Calculated properties

## TaNb3Pd2Si4 [Cm]
DFT (PBEsol) results
electronic DOS in a window of about ±0.2 eV centered on the Fermi energy: 0.320 states/eV per atom

## Sn3In6Te11Se [Cm]
DFT-LDA results
calculated bandgap energy: 0.00 eV

## VWIn [P3m1]
rev-vdW-DF2 results
V/N: 16.4 Å³ per atom

## orthorhombic LaZr2Pb [Cmcm, No. 63]
GAM results
V/N: 29.5 Å³ per atom

## cubic zirconium(IV) nitride (Zr3N4) [Fd-3m, No. 227]
DFT (PBEsol) results
formation enthalpy: -1.66 eV/atom

## Al2NbVO8 [Pmma], +1.2% biaxial strain in the (001) plane
HSE06 hybrid DFT results
calculated direct gap Eg,dir: 4.624 eV
elastic strain energy: 1.081 meV atom⁻¹
average in-plane stress (tensile positive): 1.329 GPa

## monoclinic Hf4VCrN4 [Cm, No. 8]
HSE06 hybrid DFT results
formation enthalpy: -1.28 eV/atom

## tetragonal Ca3V2O7 [I4/mmm, No. 139]
r2SCAN meta-GGA results
formation enthalpy: -3.03 eV/atom